{"formula": "CdAlAsSe", "sg": "R3m", "xc": "r2SCAN+rVV10", "average volume per atom [Å³ per atom]": 25.1}